Calculated properties

compound  space group  theory  density [g/cm³]  mean distance to the nearest neighbour [Å]  lattice constant a [Å]  lattice constant b [Å]  lattice constant c [Å]  mean distance from the Mo site to its 14 nearest neighbours [Å]
Mo4Au  Fmmm  DFT (r2SCAN)  12.05  2.717  3.197  4.409  22.71  2.923